## WCl5_ads + AlH2_ads → WCl4_ads + AlH2Cl_ads over W(110)
RPBE//rev-vdW-DF2 results
remark: the barrier may be far too high, as the path may not begin at the reactant's lowest pose; only an estimate, as no saddle converged
activation barrier from the separately adsorbed reactants: 0.87 eV

## titanium nitride (space group Fm-3m), molybdenum diffusing by the vacancy mechanism, replacing titanium, with a titanium-site vacancy as its partner
optB86b-vdW on r2SCAN geometries results
remark: not checked against measurements
solute-vacancy binding energy (positive if they attract): 0.12 eV

## gaseous BO(OH)⁺, doublet, cation of: hydroxooxoboron
ωB97X-D3(BJ) results
Hirshfeld charge on the B atom: 0.70 e
Hirshfeld charge on the lone O on the central B: 0.07 e
Hirshfeld charge on the hydroxo ligand: 0.23 e
Hirshfeld spin population on the B atom: 0.06
Hirshfeld spin population on the lone O on the central B: 0.86
Hirshfeld spin population on the hydroxo ligand: 0.08

## *CH3CH2C(O)CCHC → *CH3CHC(O)CCHC + *H over Mo(110)
r2SCAN+rVV10//rev-vdW-DF2 results
remark: the same calculation in rev-vdW-DF2 missed its lab check
activation barrier from the adsorbed reactant: 0.71 eV